At the LDA level, the gallium aluminum arsenide GaAl5As6 (Pmm2) (-1% uniaxial strain along [010]) (remark: doubtful) shows a m_e* of 0.32 m_e.
At the LDA level, rutile TiO2 (at 3 GPa) (remark: doubtful) shows a m_e* of 0.77 m_e. Experiment gives TiO2 (anatase, I41/amd) at ambient pressure an electron mass of 1 m_e (single crystal).
According to vdW-DF2, the magnesium tin oxide MgSnO2 (P4mm) (on the lattice of CdSnO2) has a m_e* of 0.57 m_e.
According to PBE, the lanthanum bismuth aluminum oxide LaBiAl2O6 (R3) has a m_e* of 0.39 m_e.
At the PBEsol level, a sheet of Sn2S3Se shows a m_e* of 0.35 m_e.
At the PBE+D3 level, SiO2 (Ima2) (+1% biaxial strain in the (001) plane) shows a m_e* of 0.60 m_e. Experiment gives SiO2 (amorphous) an electron mass of 0.5 m_e (film, tunnelling effective mass, thermally grown thin oxide, Fowler-Nordheim tunnelling).
At the PBEsol level, Zn2Na2CSe (P4mm) shows a m_e* of 0.12 m_e.
At the LDA level, Al3BAs4 (R3m) shows a m_e* of 0.12 m_e.